* hydroxylated monoclinic HfO2(-111), with 2.3 terminal OH and 2.3 bridging OH per nm², band of the bend of OH bonded to two Hf (the lower in wavenumber of 2 such; 2 modes per cell) at the reacting site before the step O-H* + SiMe3(NMe2) → O-SiMe3* + HNMe2, 1.3 nm² cell: rev-vdW-DF2 (remark: such values missed their lab check in r2SCAN+rVV10) harmonic wavenumber (intensity-weighted mean) 939 cm-1
* Sc dopant on the Al sublattice at the (10-10)-plane 180° domain wall in wurtzite AlN, IDB* (zigzag), biaxial (0001) strain of +2%, defect charge state 0, areal density on the wall 1/(93 Å²), wall motion with no bowing or kinks allowed: HSE06 on r²SCAN+rVV10 geometries (remark: not checked against measurements) barrier for the wall to step through the defect (easier direction) 2.401 eV, barrier for the wall to step through the defect (harder direction) 2.558 eV, highest overall climb for the wall to pass the defect (easier direction) 2.624 eV, highest overall climb for the wall to pass the defect (harder direction) 2.636 eV, barrier for the same area of wall without the defect 2.491 eV
* amorphous Si$_2$N$_2$O with one added Cu atom, ground-state site in each structural model, averaged over models: DD-PBE0 on r²SCAN geometries (remark: not checked against measurements; a learned potential made the glass; the guest binds to a flaw of the glass in some cells) transition level above valence band (+2/+1) 0.52 eV, transition level above valence band (+1/-1) 3.40 eV
* an isolated pair of neutral Ba atoms, lowest electronic state found, head-on collision, by centre-of-mass energy: scalar-relativistic MP2 (remark: not checked against measurements) distance of closest approach (at 3 eV) 2.522 Å, distance of closest approach (at 10 eV) 2.115 Å, distance of closest approach (at 30 eV) 1.771 Å, distance of closest approach (at 100 eV) 1.395 Å, distance of closest approach (at 300 eV) 1.052 Å
* gaseous GaCl3(NH3): PBE0-D3(BJ) Ga-Cl distance (centre to ligand) 2.148 Å, Ga-N distance (centre to ligand) 2.061 Å, intrinsic atomic orbital charge on the central Ga 0.80 e, Bader charge on the central Ga 1.67 e
* gas-phase reaction BCl2(hmds) → BCl2 + hmds, hmds: bis(trimethylsilyl)amido: a collision-limit estimate on ωB97M(2)//PBE0-D3(BJ) (remark: not checked against measurements) log10 of an upper bound on the high-pressure rate constant in s⁻¹ (200 °C) -40.2, log10 of an upper bound on the high-pressure rate constant in s⁻¹ (300 °C) -29.5, log10 of an upper bound on the high-pressure rate constant in s⁻¹ (400 °C) -22.0
* Pca2₁ Hf$_{0.5}$Zr$_{0.5}$O$_2$ with 6.25% Ge on the cation sites, (111) film under +2% biaxial strain, one quasirandom Hf$_{15}$Zr$_{15}$Ge$_2$O$_{64}$ supercell, lowest of the unconstrained polarization-reversal paths found, 32 f.u. reversed: r²SCAN+rVV10 volume per cation site (at the transition state) 33.97 Å³, theoretical band gap (at the transition state) 4.6 eV
* single gas-phase pair of neutral Sr and In atoms, different orbitals for different spins, lowest state found: scalar-relativistic r²SCAN net number of unpaired spins (0.7 Å apart) 3, net number of unpaired spins (0.8 Å apart) 1, net number of unpaired spins (0.9 Å apart) 1, net number of unpaired spins (1 Å apart) 1, net number of unpaired spins (1.1 Å apart) 1, net number of unpaired spins (1.2 Å apart) 1
* ordinary Zn–O bond in the vicinity of the interface of amorphous Al$_2$O$_3$ on amorphous InGa$_3$Zn$_2$O$_8$, 0.5 Å into the amorphous InGa3Zn2O8 from interface 2, total charge 0, reaction: Zn-O + H2 → Zn-H + H-O: RPBE (remark: one path at one site in one model; the H2 is bound to the site; the start is hardly a minimum; not checked against measurements) forward barrier 0.02 eV, reaction energy (final less initial state) -0.06 eV
* BH$_3$* on Rh(111) at an acac precoverage of 1.9 nm⁻², 1.57 nm² cell, acac: acetylacetonate: r²SCAN+rVV10//rev-vdW-DF2 (remark: the same calculation in rev-vdW-DF2 missed its lab check on clean surfaces; the slab's lower magnetic state isn't used) adsorption energy (negative if bound) -2.85 eV
* gas-phase reaction Ti(iPr)(OMe)3 → TiH(OMe)3 + propene: transition-state theory on CCSD(T)//PBE0-D3(BJ) (remark: not checked against measurements) log10 of the high-pressure rate constant in s⁻¹ (200 °C) -4.1, log10 of the high-pressure rate constant in s⁻¹ (300 °C) -1.1, log10 of the high-pressure rate constant in s⁻¹ (400 °C) 1.0
* added Sn atom in organosilicate glass (SiCOH), methyl-to-silicon ratio 2:3, E$_F$ − E$_{VBM}$ = E$_g$/2: DD-PBE0 on r²SCAN geometries (remark: not checked against measurements; the glass is a bond-switching model; a higher charge may be more stable; no lower charge was tried) most stable charge state 1 e
* alpha-Al2O3 [R-3c], interstitial O next to interstitial O, charge 0, C2 symmetry, local vibrational mode: the 3rd highest of 4 found about its light atoms, mostly of atoms other than the defect's O and O: PBEsol at r²SCAN's lattice (remark: its lab check passed, but had no case like this; the structure may be metastable in r2SCAN) harmonic wavenumber 902 cm-1
* diamond cubic Si [Fd-3m], B on Si's site next to a vacancy of Si, charge 0, spin 1/2, about Cs symmetry, nucleus: B with 3 Si at 2.03 to 2.04 Å, part of the defect, 4.37 Å from the atom with the most spin: r²SCAN on HSE06 geometries quadrupole coupling eQVzz/h of ¹¹B 4.03 MHz, net spin on the atom (in its Voronoi cell) 0.006 electrons
* single gas-phase pair of neutral P and As atoms, lowest-energy electronic solution found, vs. two non-interacting atoms: scalar-relativistic PBE0 (remark: not checked against measurements) interaction energy (0.5 Å apart) 992.2 eV, interaction energy (0.6 Å apart) 557.4 eV, interaction energy (0.7 Å apart) 318.8 eV, interaction energy (0.8 Å apart) 193.4 eV, interaction energy (0.9 Å apart) 123.4 eV, interaction energy (1 Å apart) 80.83 eV
* Cl substituting for Co at the Σ9 (221)[1-10] symmetric tilt grain boundary in fluorite CoSi2, 1.27 nm² per solute atom: r2SCAN (remark: not checked against measurements) Rice-Wang change in the work of separation per solute atom (negative if embrittling) (solute left where the cleavage finds it) -4.33 eV, change in the work of separation per area (solute left where the cleavage finds it) -0.55 J/m², free-surface segregation energy from a substitutional site in bulk CoSi2 (negative if bound) (solute left where the cleavage finds it) -4.47 eV
* acidic B–O hydrolysis by H$_3$O⁺(aq) in borosilicate glass modeled as the B(OH)$_2$–OSi(OH)$_3$ cluster, 1 further explicit water, etchant at 1 mol/L, associative path: ωB97M-V/SMD//B3LYP-D4 (remark: this method missed its lab check; with so few waters the separated reactants lie too high, so the etchant seems too reactive) Gibbs energy barrier at 25 °C (largest rise from the reactants or any minimum reached first) 73.6 kJ/mol, log10 of the Eyring rate per bond in s⁻¹ (25 °C, 1 mol/L of etchant) -0.1, log10 of the second-order Eyring rate constant per bond in L mol⁻¹ s⁻¹ (25 °C, dilute limit) -0.1
* decomposition of surface-bound H$_2$ to 2 surface-bound hydrogen atoms on the Ru(0001) facet: rev-vdW-DF2 (remark: it probably has a faster way to split) H-H distance in the transition state (breaking bond) 1.18 Å, magnitude of the transition state's imaginary frequency (rigid slab) 768 cm-1, net Bader charge on the adsorbate in the transition state -0.12 e
* In-As bond-breaking step in wet etching of InAs (modeled by the In(OH)$_2$(H$_2$O)-AsH$_2$ cluster) by liquid water, 3 extra explicit H2O, pure water, hydrolysis reaction: r²SCAN-D4/SMD//B3LYP-D4 (remark: this method missed its lab check; the metal has fewer neighbors than in many solids, so may react far more easily than its film; the metal may hold too few waters; ωB97M-V's barriers on metals are below measured ones) Gibbs energy barrier at 25 °C (largest rise from the reactants or any minimum reached first) 88.5 kJ/mol, log10 of the Eyring rate per bond in s⁻¹ (25 °C, in pure water) -2.7
* aqueous cleavage of the Ge-H bond of GeH(GeH3)2-H (a cluster model of germanium) by HO2⁻ (keeping its O-O bond), extra explicit H2O: 3, etchant: 1 mol/L, pathway: direct, no adduct: ωB97M-V/SMD//B3LYP-D4 (remark: this method missed its lab check; ωB97M-V's barriers for Ge and SiGe are far above those from measured etch rates) gas-phase electronic part of the Gibbs energy barrier at 25 °C 22.3 kJ/mol, continuum solvation part of the Gibbs energy barrier at 25 °C 63.7 kJ/mol, zero-point part of the Gibbs energy barrier at 25 °C -5.8 kJ/mol, thermal enthalpy part of the Gibbs energy barrier at 25 °C 0.6 kJ/mol, entropic (-TΔS) part of the Gibbs energy barrier at 25 °C 51.7 kJ/mol
* amorphous In-Ga-Zn-O (In:Ga:Zn = 10:1:1), In atom (bonded to 7 O at 2.17 to 2.44 Å), defect-free quenched configuration #3: r²SCAN with semicore states (remark: such values missed their lab check, which had only other elements; a learned potential made the glass) quadrupole coupling C_Q of ¹¹⁵In -135 MHz
* w-aluminum nitride, substitutional phosphorus on the nitrogen site, defect charge +1, spin magnetic moment 1 μ$_B$: r2SCAN on-site force constant of P (softest direction) 13.2 eV/Å², on-site force constant of P (intermediate direction) 19.9 eV/Å², on-site force constant of P (stiffest direction) 19.9 eV/Å²
* the gas-phase dissociative electron attachment e⁻ + SnHCl → SnH + Cl⁻: PBE0-D3(BJ)//ωB97X-D3(BJ) (remark: not checked against measurements) thermochemical threshold energy at 0 K 0.32 eV
* aqueous complex formation ([Co(H$_2$O)$_6$]^2+ + C$_6$H$_4$O$_2$^2- = [Co(C$_6$H$_4$O$_2$)(H$_2$O)$_4$] + 2 H$_2$O), ligand, in any protonation state: catecholate: r²SCAN-D4/SMD//B3LYP-D4 with 12 explicit outer waters (remark: the same calculation in ωB97M-V/SMD missed its lab check; the method's mean absolute error on like measurements is 1.9 log units) log10 of the binding constant at 25 °C 15.6
* interstitial Ru atom in amorphous hydrogenated silicon carbonitride, a-SiCN:H, containing 21 at.% H, ground-state site in each structural model, averaged over models: r²SCAN+rVV10 on r²SCAN geometries (remark: not checked against measurements; the glass is a bond-switching model; charge or spin leaves the guest in some cells; the guest binds to a flaw of the glass in some cells; inside a band) transition level above valence band (+3/+2) -0.37 eV
* clean Cu(111), reaction HfCl4 → HfCl3* + Cl* at a full inhibitor layer of acetylacetone (enol) (bound by Hacac → C5H7O2* + ½ H2; 2.7 per nm²), at a gas pressure of 10 Pa, in a 1.48 nm² simulation cell: transition-state theory on r²SCAN+rVV10 (remark: not checked against measurements; the inhibitors move aside, over an unknown barrier; with estimated vibrations) Arrhenius activation energy of the reaction from the adsorbed state (250 °C) 0.21 eV, log10 of the prefactor of the reaction from the adsorbed state in s⁻¹ (250 °C) 13.1, log10 of the rate constant of the reaction from the adsorbed state in s⁻¹ (250 °C) 11.1, log10 of the reverse rate constant in s⁻¹ (250 °C) 4.7, log10 of the reaction probability per collision (250 °C) 0.0
* Si (Fd-3m) with Tl on 3.12% of the Si sites (1.5×10²¹ cm⁻³), periodic array of neutral dopants, at the undoped r2SCAN lattice, no spin-orbit coupling: LAK on r²SCAN geometries (remark: not checked against measurements) Fermi level below the valence band edge (undoped host with as many holes in jellium) 0.390 eV
* an extra Na atom in organosilicate glass (SiCOH) with one methyl group to three Si, mean over cells' lowest sites: DD-PBE0 on r²SCAN geometries (remark: not checked against measurements; the glass is a bond-switching model) transition level above valence band (+1/0) 8.16 eV
* gaseous SbS2, name: antimony disulfide: ωB97M-V without VV10//ωB97X-D3(BJ) dipole moment 1.76 D
* wurtzite GaN with Sc on 33.3% of the cation sites, with the dopants filling adjacent basal planes in turn, stress-free, Ga32Sc16N48 cell, lowest unconstrained path found for polarization reversal in 48 formula units: PBEsol (remark: not checked against measurements) switching barrier 72.2 meV per formula unit
* an isolated pair of neutral Re and Pt atoms, lowest electronic state found, relative to the separate atoms: scalar-relativistic PBE0 (remark: not checked against measurements; lacks spin-orbit coupling, which matters here) interaction energy (1.1 Å apart) 185.2 eV, interaction energy (1.2 Å apart) 113.3 eV, interaction energy (1.3 Å apart) 69.03 eV, interaction energy (1.4 Å apart) 41.45 eV, interaction energy (1.5 Å apart) 24.29 eV, interaction energy (1.6 Å apart) 13.67 eV
* Cu2O(100) with 5.6 bridging OH per nm² (a model of copper's native oxide), reaction O-H* + MoF6 → O-MoF5* + HF, 1.43 nm² cell: HSE06-D3(BJ)//r²SCAN+rVV10 (remark: r2SCAN+rVV10 missed its lab check on barriers; a spin crossing wasn't calculated) transition-state energy (relative to the separated reactants) -0.74 eV